DFT results

## high-temperature Tl₃PbBr₅
r2SCAN+rVV10 results
slope of E_g versus pressure: -114 meV/GPa
calculated band-gap deformation potential dE_g/d ln V: 2.64 eV
calculated volume deformation potential of the minimum direct band gap: 2.53 eV
bulk modulus of elasticity: 23.1 GPa

## YAgSnSe₃ (space group Cmcm, orthorhombic)
r2SCAN results
slope of E_g versus pressure: -73.4 meV/GPa
calculated band-gap deformation potential dE_g/d ln V: 3.58 eV
calculated volume deformation potential of the minimum direct band gap: 0.67 eV
bulk modulus of elasticity: 48.9 GPa

## BaSrCaWO₆ (space group Cm, monoclinic)
r2SCAN results
slope of E_g versus pressure: 14.4 meV/GPa
calculated band-gap deformation potential dE_g/d ln V: -1.78 eV
calculated volume deformation potential of the minimum direct band gap: -1.78 eV
bulk modulus of elasticity: 124 GPa

## Tl₂Te₃ (space group C2/c, monoclinic)
r2SCAN+rVV10 results
slope of E_g versus pressure: -145 meV/GPa
calculated band-gap deformation potential dE_g/d ln V: 3.71 eV
calculated volume deformation potential of the minimum direct band gap: 1.54 eV
bulk modulus of elasticity: 25.6 GPa

## Sr₆Cu(CN₂)₂N₃ (space group P2₁/c, monoclinic)
r2SCAN results
slope of E_g versus pressure: -6.9 meV/GPa
calculated band-gap deformation potential dE_g/d ln V: 0.43 eV
calculated volume deformation potential of the minimum direct band gap: 0.43 eV
bulk modulus of elasticity: 62.7 GPa

## In₂Sn₂Se₅ (space group C2/m, monoclinic)
r2SCAN+rVV10 results
slope of E_g versus pressure: -98.6 meV/GPa
calculated band-gap deformation potential dE_g/d ln V: 2.31 eV
calculated volume deformation potential of the minimum direct band gap: 2.31 eV
bulk modulus of elasticity: 23.4 GPa

## CaMn₂I₆ (space group P-31m, trigonal)
r2SCAN+U+rVV10 results
slope of E_g versus pressure: -78.7 meV/GPa
calculated band-gap deformation potential dE_g/d ln V: 1.23 eV
calculated volume deformation potential of the minimum direct band gap: 1.05 eV
d ln M/d ln V: 0.02
bulk modulus of elasticity: 15.6 GPa

## PdC₁₀N₂H₈Br₂Cl₂ (space group P-1, triclinic)
r2SCAN+rVV10 results
slope of E_g versus pressure: 29.5 meV/GPa
calculated band-gap deformation potential dE_g/d ln V: -0.34 eV
calculated volume deformation potential of the minimum direct band gap: -0.28 eV
bulk modulus of elasticity: 11.5 GPa